Simulation summary

[PBE+D3(BJ)] monoclinic MoReS₂Se₂ [Cm]: a-axis lattice constant = 12.45 angstrom, lattice parameter b = 3.164 angstrom, unit cell dimension c = 5.633 angstrom, mass per unit volume = 7.639 g/cm3, avg. NN distance rNN = 2.423 angstrom, conventional unit-cell parameter β = 99.05 degrees
[DFT (PBEsol)] tetragonal Ni₂AuSn [P4₂/mmc] (remark: doubtful: it includes the strain energy of another functional's geometry): formation energy from the elements = -0.09 eV/atom
[r2SCAN meta-GGA] WSiC2 [P3m1], -3.6% biaxial strain in the (0001) plane, other dimensions held (remark: doubtful: it includes the strain energy of another functional's geometry): strain energy per atom = 71.58 meV per atom
[GFN1-xTB (tight binding)] monoclinic Ga₃Al₂P₅ [Cm]: average volume per atom = 22.0 Å³ per atom